First-principles data

formula & symmetry & system & theory & result \\
\hline
TiVMoCo (110) surface & F$\bar{4}$3m, No. 216 & 8.4 Å thick layer & HISS & vacuum work function 4.67 eV \\
Cr$_2$Se$_2$ClI & Pmm2, No. 25 & two-dimensional structure, layer count 1 & DFT (LDA) & maximum local spin moment 3.320 μ_B \\
AuAg$_4$ & I4/mmm, No. 139 & - & DFT (r2SCAN) & formation energy -0.03 eV/atom \\
ordered ZnAs$_{0.25}$P$_{1.75}$ & P1, No. 1 & - & B1WC & photon energy at which the absorption coefficient reaches 10 μm⁻¹ 3.001 eV; R at 589 nm 27.62 %; refractive index at 589 nm 3.215; extinction coefficient k at 589 nm 0.000; refractive index at 193 nm 2.529; extinction coefficient k at 193 nm 2.639 \\